Simulation summary

1. CuSnBiSe3 (P21/m), neutral Cu-on-Sn antisite, 24-atom cell, from the pure elements: DFT-PBEsol (remark: doubtful) defect formation energy 1.35 eV
2. Cu3PdLa2 (Fmmm, No. 69): DFT-PBEsol density of states within about 0.4 eV of the Fermi level 0.610 states/eV per atom
3. In2RaP2 (P63/mmc, No. 194), P_i⁰ defect, 30 atoms per supercell: DFT-r2SCAN largest shift of a host atom 0.093 Å
4. 2H-vanadium(IV) sulfide: DFT (LDA) net moment 0.00 μB per atom
5. NbZnF6 (P312, No. 149), Ar_i⁰ defect, 24 atoms per supercell: DFT-r2SCAN largest shift of a host atom 2.008 Å
6. pyrite-type GeN2, (001) face, 9.4 Å slab: HISS calculated band gap 2.92 eV
7. Al2CS (I-42d), (110) surface, 8.9 Å film: HISS electron affinity 3.67 eV
8. Cr2WTa (Fm-3m, No. 225), Va_Ta⁰ defect, 32-atom supercell, referenced to the pure elements: DFT-PBEsol defect formation energy 4.78 eV
9. Al3Ga5P5As3 (P1, No. 1), Va_Ga⁰ defect (site 3 of 5), 32-atom supercell, referenced to the pure elements: DFT-HSE06 (remark: doubtful: it includes the strain energy of another functional's geometry) defect formation energy 3.02 eV
10. AgLaGeTe3 (P21/m, No. 11), Ge_Te⁰ defect (next to 1 Ag, 2 Ge and 3 La), 24-atom supercell, referenced to the pure elements: PET-OMat-S (machine-learned potential) defect formation energy 2.05 eV
11. Pd6Sb2P (P31m, No. 157), Va_Pd⁰ defect (12-fold site), 27-atom supercell, referenced to the pure elements: DFT-r2SCAN defect formation energy 0.74 eV
12. Pb7S2Se3Te2 (P-1), Bi substituting for Se (site 1 of 2), 1 in 6: DFT-r2SCAN lattice constant a 4.428 Å, lattice constant b 7.665 Å, lattice constant c 13.28 Å, mean distance from the doped site to its 6 nearest neighbours 3.190 Å, change in volume per atom 1.773 %
13. Cu3Ni (Pmmn, No. 59), (001) face, 12.9 Å slab: MACE-MPA-0 (machine-learned potential) surface energy 1.41 J/m²
14. TlHgCl, (100) surface slab, approximately 9 Å thick, indexed in the ordered unit cell, with Br on the outermost Cl sites: SCAN+rVV10 ionization potential 5.53 eV
15. Y2Pt3Cu (P63/mmc), (10-10) surface, 14.1 Å film: DFT-PBEsol density of states within about 0.2 eV of the Fermi level 0.562 states/eV per atom
16. Al2InNi3, (110) surface slab, approximately 8 Å thick, indexed in the ordered unit cell, with Ga on the outermost Al sites: DFT-PBEsol work function 4.69 eV
17. Fe6MnGe (P-6m2, No. 187): r²SCAN+rVV10 density of states within about 0.4 eV of the Fermi level 0.650 states/eV per atom, spin polarisation near the Fermi level -48.13 %, largest spin moment on one atom 3.809 μB
18. Mn2FeS4 (Cm, No. 8), Fe_i⁰ defect, 28-atom supercell, referenced to the pure elements: DFT-HSE06 (remark: doubtful: it includes the strain energy of another functional's geometry) defect formation energy 2.43 eV
19. TiHfSi4 (F222, No. 22), Va_Si⁰ defect (14-fold site), 36 atoms per supercell: DFT-r2SCAN mean outward shift of the defect site's first shell of neighbours -0.033 Å, largest shift of a host atom 0.350 Å
20. MnBaP (P4/nmm, No. 129), (100) face, 3.8 Å slab: HSE03 (remark: doubtful: it includes the strain energy of another functional's geometry) surface energy 0.68 J/m²
21. Cu7Ag (P2/m, No. 10): r²SCAN+D3(BJ)-ATM density of states within about 0.4 eV of the Fermi level 0.280 states/eV per atom
22. CuTlS (P4/nmm, No. 129), atomically thin sheet, 2 monolayers: r²SCAN+SOC calculated band gap 0.48 eV
23. LaSbO4 (lanthanum orthoantimonate) (I41/a, No. 88), (001) face, 8.7 Å slab: DFT-r2SCAN ionization potential 7.41 eV
24. AlWNbTi (F-43m, No. 216), (110) face, 4.5 Å slab: DFT-r2SCAN density of states within about 0.2 eV of the Fermi level 0.982 states/eV per atom
25. hexagonal tungsten silicide: DFT-PBEsol energy of formation -0.37 eV per atom [lab value: WSi2 (I4/mmm): formation enthalpy -22.168 kcal/mol, or -0.32043 eV/atom (298 K)]
26. Zn7V (Fm-3m, No. 225): HISS (remark: doubtful: a missing or small moment may come from starting with too little spin, or none) density of states within about 0.4 eV of the Fermi level 0.195 states/eV per atom
27. WMg3N3 (Cmcm, No. 63): TASK calculated gap between filled and empty levels 0.000 eV
28. Ni5Pt4, (100) surface slab, roughly 8 Å in thickness, a {110} face of the cubic parent, outermost nickel substituted with iron: DFT-PBEsol work function 4.58 eV
29. In3Cu2Au3Pd (P-62m, No. 189), B_i⁰ defect, 27 atoms per supercell: DFT-PBEsol density of states within about 0.4 eV of the Fermi level 0.283 states/eV per atom
30. AlIn4PSb4 (R3m, No. 160), Va_Sb⁰ defect (site 3 of 4), 30 atoms per supercell: DFT-r2SCAN mean outward shift of the defect site's first shell of neighbours -0.304 Å, largest shift of a host atom 0.558 Å
31. Mg2ZrPt3 (P-3m1), In substituting for Mg (site 3 of 3), 1 in 12: DFT-r2SCAN density of states within about 0.4 eV of the Fermi level 0.453 states/eV per atom
32. Pd2Si (P31m), W substituting for Si (site 2 of 2), 1 in 9: DFT-r2SCAN lattice constant a 6.644 Å, lattice constant c 3.374 Å, mean distance from the doped site to its 9 nearest neighbours 2.658 Å, change in volume per atom 1.518 %